{"formula": "C_i at the Σ3(111)[1-10] STGB in bcc Mo", "case": "carbon at an areal density of one atom per 0.17 nm² of interface, tensile loading normal to the interface at 0 K, no transverse strain allowed, 30-site bicrystal with a minimum width of 4.5 Å and interfaces 14 Å apart", "xc": "RPBE", "remark": "not checked against measurements", "last normal stress before it first gives way [GPa]": 29.9}